crystal  case  functional  mean Bader charge of Zn [e]  mean Bader charge of Y [e]  mean Bader charge of Li [e]  mean Bader charge of O [e]
rs-ZnO with 4.17 cation% Li and 4.17 cation% Y  stress-free, Zn44Li2Y2O48 SQS supercell, one configuration  r2SCAN+rVV10  1.33  2.17  0.90  -1.35